[B2GP-PLYP-D3(BJ)//ωB97X-D3(BJ)] the gas-phase dissociative electron attachment e⁻ + PMe2(NHtBu) → PMe2 + NHtBu⁻ (remark: not checked against measurements): thermochemical reaction threshold ΔE(0 K) = 2.47 eV
[r2SCAN-D4//ωB97X-D3(BJ)] gas-phase ion-pair formation e⁻ + InMe(NEt2) → In(NEt2)⁺ + CH3⁻ + e⁻ (remark: not checked against measurements): thermochemical reaction threshold ΔE(0 K) = 7.49 eV
[r2SCAN-D4//ωB97X-D3(BJ)] the gas-phase dissociative electron attachment e⁻ + MoO2H → MoO2⁻ + H (remark: not checked against measurements): thermochemical reaction threshold ΔE(0 K) = 1.04 eV
[B2GP-PLYP-D3(BJ)//ωB97X-D3(BJ)] fragmentation of a free SnO molecule into atomic tin and the O⁻ anion upon electron capture (remark: not checked against measurements; an atom's spin-orbit lowering may be too small): thermochemical reaction threshold ΔE(0 K) = 4.14 eV
[PBE0-D3(BJ)//ωB97X-D3(BJ)] the gas-phase dissociative ionization e⁻ + BMe2(AsH3) → BMe(AsH3)⁺ + CH3 + 2 e⁻ (remark: not checked against measurements; the neutral has a lower form): thermochemical reaction threshold ΔE(0 K) = 10.13 eV
[r2SCAN-D4//ωB97X-D3(BJ)] dissociative electron attachment to gas-phase InCl(NH2)2 forming NH2⁻ and InCl(NH2) (remark: not checked against measurements): thermochemical reaction threshold ΔE(0 K) = 2.19 eV
[B2GP-PLYP-D3(BJ)//ωB97X-D3(BJ)] ion-pair production in the gas phase (e + HfCl(OH) → Hf(OH)⁺ + Cl⁻ + e) (remark: not checked against measurements; the spin-orbit correction may lower a closed shell slightly too much): thermochemical reaction threshold ΔE(0 K) = 8.17 eV
[CCSD(T)//ωB97X-D3(BJ)] gas-phase dissociative electron attachment e⁻ + PH2(NHMe) → PH2⁻ + NHMe (remark: not checked against measurements): thermochemical reaction threshold ΔE(0 K) = 1.81 eV
[r2SCAN-D4//ωB97X-D3(BJ)] the gas-phase dissociative electron attachment e⁻ + disilazane → SiH3NHSiH2 + H⁻ (remark: not checked against measurements): thermochemical reaction threshold ΔE(0 K) = 2.98 eV
[PBE0-D3(BJ)//ωB97X-D3(BJ)] gas-phase dissociative ionization e⁻ + Ti(OMe)3(SMe) → Ti(OMe)2(SMe) + OCH3⁺ (rearranged) + 2 e⁻ (remark: not checked against measurements): thermochemical reaction threshold ΔE(0 K) = 11.27 eV
[CCSD(T)//ωB97X-D3(BJ)] e + NbOBr2 → Br + NbOBr+ + 2e (dissociative ionization, gas phase) (remark: not checked against measurements; some of this molecule's thresholds have a large triples correction): thermochemical reaction threshold ΔE(0 K) = 11.99 eV
[r2SCAN-D4//ωB97X-D3(BJ)] gas-phase dissociative ionization e⁻ + Ga(OEt) → Ga + OEt⁺ (rearranged) + 2 e⁻ (remark: not checked against measurements): thermochemical reaction threshold ΔE(0 K) = 10.36 eV
[CCSD(T)//ωB97X-D3(BJ)] the gas-phase dissociative ionization e⁻ + AlMe(NHMe) → AlMe⁺ + NHMe + 2 e⁻ (remark: not checked against measurements): thermochemical reaction threshold ΔE(0 K) = 10.50 eV
[B2GP-PLYP-D3(BJ)//ωB97X-D3(BJ)] gas-phase dissociative ionization e⁻ + AlH3(thf) → AlH3⁺ + THF + 2 e⁻, thf: tetrahydrofuran (remark: not checked against measurements): thermochemical reaction threshold ΔE(0 K) = 11.39 eV
[PBE0-D3(BJ)//ωB97X-D3(BJ)] gas-phase dissociative ionization e⁻ + ZnCl2(NCMe) → ZnCl(NCMe)⁺ + Cl + 2 e⁻, NCMe: acetonitrile (remark: not checked against measurements): thermochemical reaction threshold ΔE(0 K) = 10.33 eV
[ωB97M-V//ωB97X-D3(BJ)] SbF⁻ + Br dissociation channel of electron attachment to an isolated SbFBr molecule (remark: not checked against measurements): thermochemical reaction threshold ΔE(0 K) = 1.41 eV
[B2GP-PLYP-D3(BJ)//ωB97X-D3(BJ)] gas-phase dissociative electron attachment e⁻ + Ta(vinyl)Cl4 → TaCl4⁻ + C2H3 (remark: not checked against measurements; a ground state's spin is unsure): thermochemical reaction threshold ΔE(0 K) = 1.13 eV
[B2GP-PLYP-D3(BJ)//ωB97X-D3(BJ)] gas-phase dissociative electron attachment e⁻ + ZrCl(NMe2)2 → ZrCl(NMe2) + NMe2⁻ (remark: not checked against measurements; a ground state's spin is unsure): thermochemical reaction threshold ΔE(0 K) = 3.68 eV
[CCSD(T)//ωB97X-D3(BJ)] the gas-phase dissociative ionization e⁻ + GeCl(OH) → Ge(OH)⁺ + Cl + 2 e⁻ (remark: not checked against measurements): thermochemical reaction threshold ΔE(0 K) = 11.12 eV
[PBE0-D3(BJ)//ωB97X-D3(BJ)] gas-phase dissociative electron attachment e⁻ + HfCl2(NEtMe) → HfCl(NEtMe)⁻ + Cl (remark: not checked against measurements): thermochemical reaction threshold ΔE(0 K) = 4.69 eV
[B2GP-PLYP-D3(BJ)//ωB97X-D3(BJ)] ionizing electron–Co(SiCl3)(CO)2 collision producing Co(CO)2 + SiCl3⁺ + 2e in the gas phase (remark: not checked against measurements; the double hybrid and the other functionals disagree; a ground state's spin is unsure; spin-contaminated): thermochemical reaction threshold ΔE(0 K) = 9.17 eV
[r2SCAN-D4//ωB97X-D3(BJ)] MoClBr⁻ + Cl dissociation channel of electron attachment to an isolated MoCl2Br molecule (remark: not checked against measurements): thermochemical reaction threshold ΔE(0 K) = 1.59 eV
[CCSD(T)//ωB97X-D3(BJ)] the gas-phase ion-pair formation e⁻ + CH2FCH2F → CH2F⁺ + CH2F⁻ + e⁻, parent molecule: 1,2-difluoroethane (remark: not checked against measurements): thermochemical reaction threshold ΔE(0 K) = 12.72 eV
[B2GP-PLYP-D3(BJ)//ωB97X-D3(BJ)] gas-phase dissociative ionization e⁻ + Rh(iPr-amd)(CO)2 → Rh(CO)2⁺ + iPr-amd + 2 e⁻, iPr-amd: N,N'-diisopropylacetamidinato (remark: not checked against measurements; a ground state's spin is unsure): thermochemical reaction threshold ΔE(0 K) = 12.30 eV